Simulation summary

[HSE06-D3(BJ)//r2SCAN+rVV10 with a ωB97M-V cluster correction] otherwise H-covered Ge(001)-2×1, reaction CH3* + H* → CH4(g) (recombinative desorption) at facing atoms of two dimer rows (Ge-CH3 and Sn-H), 2.56 nm² cell (remark: r2SCAN+rVV10 missed its lab check on barriers): Ea = 2.69 eV
[PBEsol ΔSCF on r2SCAN+rVV10 geometries] a-Ta2O5 with OH coverage of 4.7 nm⁻², C atom (in C7H12NOZr; bonded to 3 H and N; one of 2 alike) of the adsorbed product of the step O-Zr(C5H5)(NMe2)2* + H2O → O-Zr(C5H5)(NMe2)(OH)* + HNMe2 (earlier: ZrCp(NMe2)3 binds at O-H and loses NMe2 as HNMe2), adsorption density 0.79 nm⁻² (remark: not checked against measurements; one small patch, and a learned potential made the glass; the surface is metastable, as it has a lower form; the product may have lower forms): shift in C 1s binding energy from that of C bonded to 3 H and N in tris(dimethylamido)cyclopentadienylzirconium vapour = -0.38 eV
[optB88-vdW//rev-vdW-DF2] SiCl4* → SiCl3* + Cl* on C54-TiSi2(111), Si-terminated, 10.3 Cl nm⁻² precoverage, lateral cell area: 1.36 nm² (remark: the same calculation in rev-vdW-DF2 missed its lab check on clean surfaces' barriers; the layer has a lower arrangement that the search missed; the barrier may be too high, as the path starts above the reactants' lowest state; the surface itself rearranges; counts from the reactant's rearranged layer; the top may be too high, as its layer is in a higher form than the reactant's; may include a further rebuilding of the surface; the barrier may be too low, as DFT didn't follow the whole path): TS energy vs. gas-phase reactant = 1.61 eV
[LAK on r2SCAN geometries] amorphous InGaZnO_x (In/Ga/Zn molar ratio 3/1/1), In atom (neighbours O at 2.07, 2.08 and 2.09 Å; H at 1.71 Å; nearest metal Zn at 3.05 Å; 1.71 Å from the defect) at an O vacancy holding one H (charge -1; as H on metal; the missing O was bonded to 3 In and 1 Ga; nearest metals Ga at 1.6 Å, In at 1.8 Å, In at 2.3 Å, In at 2.7 Å and In at 3.4 Å) (remark: such values missed their lab check, which had only other elements; a learned potential made the glass; metals trap two of the electrons, and in HSE06 such forms are almost never as stable as charge +1): ¹¹⁵In quadrupolar coupling constant C_Q = -277 MHz, EFG asymmetry parameter η = 0.19
[HSE06 on r2SCAN geometries] non-crystalline In-Ga oxide of metal composition In:Ga = 1:5, Ga atom (with a share of the trapped electrons; neighbours O at 1.94, 2.00, 2.01 and 2.20 Å; nearest metal Ga at 2.54 Å; 3.38 Å from the defect) at interstitial H (charge -1; as a hydroxyl; nearest metals Ga at 2.4 Å, Ga at 2.5 Å, Ga at 2.5 Å, Ga at 2.7 Å and Ga at 2.8 Å) (remark: such values missed their lab check; a learned potential made the glass; metals trap two of the electrons, and in HSE06 such forms are almost never as stable as charge +1): nuclear quadrupole coupling constant C_Q of ⁷¹Ga = -14.6 MHz, EFG asymmetry parameter η = 0.13
[DFT (r2SCAN)] phosphorus on the silicon site near the SiO2/silicon(001) interface, Si side of interface 1, d = 2.7 Å (remark: one site in one model; shallow levels aren't counted; includes a wider rearrangement of the stack): energetically favored charge state with EF at the VBM of silicon = 1 e, stable charge state at the Si CBM = 0.00 e
[r2SCAN ΔSCF on r2SCAN+rVV10 geometries] bare β-Ga2O3 (010) surface, O atom (in OH; bonded to H, and to 2 Ga of the surface) of the adsorbed product of the step H2O → OH* + H* (H2O dissociates at a bond to H), adsorption density 0.73 nm⁻² (remark: not checked against measurements; the surface is metastable, as it has a lower form; the product may have lower forms): XPS chemical shift of O 1s vs. O bonded to 2 H in H2O(g) = -1.60 eV, O 1s initial-state shift vs. O bound to 2 H in H2O(g) = 1.62 eV, final-state term of ΔBE(O 1s) vs. gas-phase H2O (reference O bonded to 2 H) = -3.22 eV
[optB88-vdW//rev-vdW-DF2] H-transfer step from adsorbed Ir(CH2CHCH2)(CO)3 to the Ir(100) surface, Ir(CH2CHCH2)(CO)3* → Ir(CH2CHCH)(CO)3* + H* (remark: the same calculation in rev-vdW-DF2 missed its lab check; it probably has a faster way to split): intrinsic activation energy of the surface step, from the adsorbed reactant = 0.66 eV, TS energy vs. gas-phase reactant = -4.34 eV
[PBEsol ΔSCF on r2SCAN geometries] alpha-Al2O3 [R-3c], F on O's site next to Hf on Al's site, charge -2, atom: F with 2 Al at 1.82 to 1.93 Å, 5 O at 2.16 to 2.36 Å and 1 Hf at 2.18 Å, part of the defect (remark: such values missed their lab check, which had only other elements): F 1s core-level binding energy shift relative to substitutional F on the O site in charge state +1 = -4.09 eV
[hybrid DFT (HSE06)] ordered Hf0.5Zr0.5O2 [Pc, #7], point defect La_Hf, μ_tot(q = +1) = 2 μB, μ_tot(q = 0) = 1 μB (remark: the same atoms are lower as another defect; such values missed their lab check): effective phonon energy ħΩ in charge state +1, along the +1/0 configuration coordinate = 27 meV, reorganisation energy λ for q = 0, starting at the q = +1 equilibrium geometry = 1.42 eV, Huang-Rhys parameter for charge state 0, from the relaxed geometry of charge state +1 = 41, effective phonon energy ħΩ in charge state 0, along the +1/0 configuration coordinate = 30 meV, PL band width W(0 K) for electron capture by the +1 state = 0.58 eV
[r2SCAN+rVV10 with HSE06 band edges] zinc blende AlSb, point defect Gd_Al, under the most favourable growth conditions for the dopant, Δμ_Gd = -2.35 eV and Δμ_Al = 0 eV relative to the elemental phases (remark: the guest's 4f shell is frozen; not checked against measurements): E_form at the VBM (q = 0) = 2.34 eV, E_form at the VBM (q = -1) = 4.08 eV
[r2SCAN on r2SCAN+rVV10 geometries] a-SiO2 with OH coverage of 4.1 nm⁻², surface O atom (bonded to Si, and to Zr of the adsorbate; 0.4 Å below the adsorbate-free surface's top heavy atom; one of 2 alike) beside the adsorbed product of the step O-H* + O-Zr(NEtMe)3* → (O)2Zr(NEtMe)2* + HNEtMe (earlier: Zr(NEtMe)4 binds at O-H and loses NEtMe as HNEtMe), adsorption density 0.69 nm⁻² (remark: one small patch, and a learned potential made the glass; the surface is metastable, as it has a lower form; the product may have lower forms): ground-state q_Bader(O) = -1.49 e, Bader charge on core-ionised O, counting the hole's positive charge = -0.85 e, spread of the O 1s initial-state shifts across like atoms (highest minus lowest) = 0.34 eV